DFT results

PdRhAs (space group F-43m, No. 216) was studied in HSE06, where its computed band gap equals 0.00 eV.
BiMo2O10 (space group P21/m, No. 11) was studied in HSE06, where its computed band gap equals 3.20 eV.
Within r²SCAN, Y3MnAu5 (space group R-3) is found to have a computed band gap of 0.00 eV.
Within HSE06, TlYSe2 (space group P63/mmc) is found to have a computed band gap of 1.74 eV.
MgLaH5 (space group Cmcm, No. 63) was studied in HSE06, where its computed band gap equals 2.43 eV.
RbNa3Ag2Sb2 (space group Pm) was studied in HSE06, where its computed band gap equals 0.99 eV.
RbW3Cl9 (space group P-3) was studied in HSE06, where its computed band gap equals 1.41 eV.
Within r2SCAN+rVV10, U2CrK2Se6 (space group C2/m, No. 12) is found to have a computed band gap of 0.06 eV.
MnAcCsS4 (space group P21/m, No. 11) was studied in HSE06, where its computed band gap equals 1.31 eV.
Nb3Ra2FrO10 (space group P4/mmm, No. 123) was studied in r²SCAN, where its computed band gap equals 1.96 eV.
Within HSE06, IrPb2NaO6 (space group R3, No. 146) is found to have a computed band gap of 0.29 eV.
CsDySnI6 (space group P312) was studied in r2SCAN+rVV10 (remark: 4f levels left out), where its computed band gap equals 3.00 eV.